Calculated properties

Formula; Space group; Case; Method; Remark; Lateral strain normal to both the tensile axis and [2-1-10] at 12.5% elongation [%]; Lateral strain normal to both the tensile axis and [2-1-10] at 13.1% elongation [%]; Lateral strain normal to both the tensile axis and [2-1-10] at 15% elongation [%]
aluminium nitride; P63mc; periodically ordered alloy containing 1 S_N per 8 N lattice sites, wurtzite-type, uncharged Al8N7S cell in space group P3m1, [0001] tensile loading with all other stresses relaxed to zero; r²SCAN; run without spin, though a magnetic state lies lower at the highest stress; -1.4; -1.4; -1.1